Simulation summary

We ran transition-state theory on r2SCAN+rVV10 on bis(2,4-dimethylpentadienyl)ruthenium adsorbed on a full inhibitor layer of (dimethylamino)trimethylsilane (bound by SiMe3(NMe2) + H* → SiC3H9* + C2H7N; 0.7 per nm²) on methylated amorphous SiO2 (a model of SiOCH), with 2.8 Si-CH3 and 1.4 OH per nm² (1.45 nm² cell) (remark: not checked against measurements; one patch of a glass that a learned potential made; the slab may have a lower form; with estimated vibrations) and found that its log10 of the molecular desorption rate constant in s⁻¹ at 150 °C is 12.4.

We ran transition-state theory on rev-vdW-DF2//r2SCAN+rVV10 on tetrakis(dimethylamido)hafnium adsorbed on a full inhibitor layer of diethyl sulfide (bound by Et2S → C2H5S* + C2H5*; 2.7 per nm²) on bare W(110) surface (1.48 nm² surface unit cell) (remark: not checked against measurements; with estimated vibrations) and found that its log10 of the molecular desorption rate constant in s⁻¹ at 150 °C is 12.9.

When bis(cyclopentadienyl)ruthenium adsorbed on F/TiN(111) (1 ML, adsorbed at the next-layer N sites) (0.93 nm² surface unit cell) is calculated with transition-state theory on rev-vdW-DF2//r2SCAN+rVV10 (remark: not checked against measurements), the log10 of the molecular desorption rate constant in s⁻¹ at 150 °C is 12.6.

We ran transition-state theory on rev-vdW-DF2//r2SCAN+rVV10 on HfCl4 adsorbed on a full inhibitor layer of trichloro(propyl)silane (bound by Si(nPr)Cl3 + H* → SiC3H7Cl2* + HCl; 2.6 per nm²) on amorphous Si₃N₄ with surface densities of 4.3 NH₂ and 4.3 NH per nm² (1.16 nm² surface unit cell) (remark: not checked against measurements; one patch of a glass that a learned potential made; the slab has a lower form; with estimated vibrations) and found that its log10 of the molecular desorption rate constant in s⁻¹ at 150 °C is 12.3.